| formula | space group | case | method | remark | result |
|---|---|---|---|---|---|
| fluorinated monoclinic HfO2(-111), with 18.3 F per nm² | - | reaction Hf* + 4 F* + 2 HCl(g) → Hf vacancy + HfF2Cl2(g) + 2 HF(g) at a top Hf atom (originally bonded to already come out onto the surface, 6.3 Å from its site, and has 6 F), in a rebuilt form of the surface, 1.31 nm² cell | ωB97M-V//r2SCAN+rVV10 | r2SCAN+rVV10 missed its lab check on which materials etch; the surface has many rebuilt forms, and lower ones may exist; the surface is metastable, as it has a lower form | overall reaction energy per atom removed 3.31 eV |
| InP (F-43m) with C on 3.7% of the P sites (7.3×10²⁰ cm⁻³) | - | periodic array of neutral dopants, at the undoped r2SCAN+rVV10 lattice, no spin-orbit coupling | HSE06 on r2SCAN geometries | this method missed its lab check | optical band gap widening of the undoped host with the same number of holes in the rigid-band model 0.382 eV; m_opt (pristine host, rigid-band model, equal hole density) 0.500 m₀; unscreened Drude plasma frequency of the pure host with equivalent rigid-band hole doping 1.42 eV |
| diamond cubic silicon | - | Mn_i center, charge +2, spin 5/2, about Td symmetry, nucleus: Si with 4 Si at 2.35 Å, 4.82 Å from the atom with the most spin, mean of 4 alike | HSE06 hybrid DFT | the isotropic part lacks core polarization | ²⁹Si isotropic hyperfine coupling constant -2.27 MHz; anisotropic part b of the silicon-29 hyperfine interaction (where A∥ = a + 2b) -0.63 MHz |
| the gas-phase reaction ClF3 → ClF2 + F | - | - | a collision-limit estimate on ωB97M(2)//PBE0-D3(BJ) | not checked against measurements | maximum possible log10 k∞ at 200 °C, k∞ in s⁻¹ -3.5; maximum possible log10 k∞ at 300 °C, k∞ in s⁻¹ 0.1; maximum possible log10 k∞ at 400 °C, k∞ in s⁻¹ 2.6 |
| first TS in the aqueous-phase, NH3-promoted hydrolysis of the Si-Ge bond of SiGe modeled as the cluster SiH2(GeH3)-GeH3 | - | 3 further explicit waters, etchant at 1 mol/L, direct path with no adduct; at this point: Si-O forms, Si-Ge breaks and H transfer | B3LYP-D4/C-PCM | - | Si–Ge_LG distance (LG: leaving group) 2.559 Å; abs(ν_imag) 779 1/cm; internuclear distance of the nascent Si–O bond 1.946 Å; entering group–reaction centre–leaving group angle 178 deg |
| oxygen vacancy (V_O) in amorphous indium gallium zinc oxide with In:Ga:Zn = 2:1:3 | - | - | HSE06 + transition-state theory with r2SCAN prefactors | a learned potential made the glass; not checked against measurements | sample-to-sample spread (σ) of the diffusion activation energy E_a, q = +2, over 100–400 °C 0.27 eV |
| organosilicate glass (SiCOH) with two methyl groups to three Si (modelled as Si27C18O45H54) | - | one Cl2 molecule, at one cell's bottleneck, centred 1.74 Å from the nearest atom of the undisturbed glass, closest contact Cl to H 2.47 Å | transition-state theory on r2SCAN+rVV10 | not checked against measurements; the glass is a bond-switching model; may hold only below about 10^5 Pa; for the intact gas, which may also react with the glass; what the saddle joins is unconfirmed; a lower path may be missing; the top is approximate, as no saddle converged; uncertain by an order of magnitude or more; a real film may be far more permeable | log10 permeability coefficient (mol m⁻¹ s⁻¹ Pa⁻¹) for that cell at 25 °C, dilute gas -21.8 |
| amorphous InGaZnO4 of low density (4.75 g/cm³) | - | O atom (neighbours Ga at 1.84 Å (which has 4 O), In at 2.16 Å (3 O), In at 2.19 Å (6 O); 2.89 Å from the defect) at an O vacancy (charge +1; the missing O was bonded to 2 In and 1 Zn; nearest metals In at 2.1 Å, Zn at 2.5 Å, In at 2.5 Å, Ga at 3.1 Å and Ga at 3.6 Å) | HSE06 on r2SCAN geometries | a learned potential made the glass; this form is never the stable one in HSE06 | s-projected atomic spin population (PAW sphere) 0.012 electrons; p-projected spin density integrated over the atomic PAW sphere 0.051 electrons |
| free-standing ZrO2 slab (parent phase: monoclinic P21/c, orientation: (-101), cation layers: 8) | - | -1.5% equibiaxial strain, adsorbate-free | one-shot HSE06 on r2SCAN+rVV10 orbitals and geometries | not checked against measurements; the k-mesh can miss a band edge | electron affinity from the bulk CBM, averaged over both surfaces 2.29 eV |
| La2O3 on HfO2 (both amorphous) | - | O atom (bonded to 3 Hf at 2.17 to 2.24 Å and 1 La at 2.50 Å; 0.8 Å into the amorphous HfO2 from the interface) in a stack | PBEsol ΔSCF on HSE06 geometries | atoms' shifts narrowly missed their lab check; one small model of the interface; includes this model's interface dipole | O 1s binding energy shift relative to the average inside the amorphous La2O3 1.20 eV; O 1s binding energy shift without final-state screening, measured from the average line inside the amorphous La2O3 0.95 eV; total minus initial-state O 1s core-level shift (both relative to the mean line inside the amorphous La2O3) 0.25 eV |
| gas-phase dissociative electron attachment e⁻ + IrCp(CO)(N2) → Ir(CO)(N2)⁻ + Cp | - | - | ωB97M-V//ωB97X-D3(BJ) | not checked against measurements; far from the other functionals | minimum energy thermochemically required for the reaction at 0 K 2.31 eV |
| trigonal silica | P3121, no. 152 | α-quartz type, under purely uniaxial tensile stress along [2-1-10] | r2SCAN meta-GGA | past the first instability in r2SCAN | true stress at 35% elongation 47.5 GPa; true stress at 36.2% elongation 48.8 GPa |
| InAs:C (F-43m, N_C = 6.6×10²⁰ cm⁻³, 3.7% of As sites) | - | periodic dopant array, charge state q = 0, cell fixed to the undoped r2SCAN+rVV10 lattice, no SOC | LAK on r2SCAN geometries | the same calculation in HSE06 missed its lab check | increase in the optical gap ΔE_g,opt 0.230 eV; optical effective mass of holes m*_opt 0.510 m₀; ω_p (unscreened) 1.33 eV |
| the reaction MoCp(CO)2(NO)* → Mo(CO)2(NO)* + (Cp)* on Mo(321) precovered with 1.8 (Cp) per nm² | - | 1.67 nm² cell | harmonic transition-state theory on optB88-vdW//rev-vdW-DF2 | the same calculation in rev-vdW-DF2 missed its lab check on clean surfaces' barriers; an adsorbed state may be short-lived; the barrier may be far too high, as the path may not begin at the reactant's lowest pose; may be too fast, as any rise to the separated fragments isn't counted | log10 k_fwd (s⁻¹) at 200 °C -3.9; log10 k_fwd (s⁻¹) at 300 °C -0.8; log10 k_fwd (s⁻¹) at 400 °C 1.3 |
| non-crystalline In–Ga–Zn oxide with [In]:[Ga]:[Zn] = 1:1:2 | - | O atom (bonded to 1 In, 1 Ga and 1 Zn at 1.83 to 2.12 Å), sample 5, generated by quenching, no defect introduced | r2SCAN meta-GGA | such values missed their lab check; a learned potential made the glass | nuclear quadrupole coupling constant C_Q of ¹⁷O 5.65 MHz; quadrupole asymmetry parameter η 0.24 |
| product complex (PC) for the ligand exchange Ga(C2H5)3(g) + AlH3(g) → GaH(C2H5)2(g) + AlH2(C2H5)(g) | - | S = 0 | ωB97X-D3(BJ) | - | entropy minus the summed entropies of the isolated reactants, all at 1 bar and 298 K -151.9 J/(mol K); internuclear distance R(Ga–Al) of the additional bond between the two reactant fragments 2.59 Å; Mayer bond order of the extra gallium–aluminum bond connecting the two reactant fragments 0.34; internuclear distance R(Ga–H) of the additional bond between the two reactant fragments 1.77 Å; Mayer bond order of the extra gallium–hydrogen bond connecting the two reactant fragments 0.42; sum of Hirshfeld charges on the atoms of the first reactant -0.01 e |